DFT results

In on Hf's site next to a vacancy of O in monoclinic HfO2 (P21/c) (in its lowest form at each charge) was studied in hybrid DFT (HSE06) (remark: the supercell may bias an open shell's anisotropy; not checked against measurements), where its CTL (+2/+1) referenced to the valence band edge, cell volume changed hydrostatically by -1.5% equals 0.229 eV, its CTL (+2/+1) referenced to the valence band edge, cell volume changed hydrostatically by +1.5% equals 0.268 eV, its Fermi level above EV at which the stable charge state changes between +2 and +1, with -2% biaxial strain in the (001) plane equals 0.246 eV, its Fermi level above EV at which the stable charge state changes between +2 and +1, with +2% biaxial strain in the (001) plane equals 0.310 eV, its (+2/+1) charge transition level above the VBM at -1% strain under uniaxial stress along [100] equals 0.239 eV and its (+2/+1) charge transition level above the VBM at +1% strain under uniaxial stress along [100] equals 0.254 eV.

The Zn(Ga)-As(N) associate in wurtzite gallium(III) nitride (most favourable atomic arrangement for each defect charge) was studied in hybrid DFT (HSE06) (remark: not checked against measurements), where its CTL (0/-1) referenced to the valence band edge, cell volume changed hydrostatically by -1.5% equals 1.530 eV, its CTL (0/-1) referenced to the valence band edge, cell volume changed hydrostatically by +1.5% equals 1.485 eV, its Fermi level above EV at which the stable charge state changes between 0 and -1, with -2% biaxial strain in the (001) plane equals 1.562 eV, its Fermi level above EV at which the stable charge state changes between 0 and -1, with +2% biaxial strain in the (001) plane equals 1.342 eV, its defect level E(0/-1) − Ev in the most stable orientation, uniaxially stressed along [100] to -1% strain equals 1.501 eV and its defect level E(0/-1) − Ev in the most stable orientation, uniaxially stressed along [100] to +1% strain equals 1.500 eV.